Computed values

* tetragonal ordered LaIn0.5Al0.5 in P4/mmm: PET-MAD-S 1.6 (machine-learned potential) (remark: doubtful: it relaxed to a cell whose proportions differ from the given one's by over 8%) lowest optical phonon frequency at Γ (imaginary shown as negative) 73.41 1/cm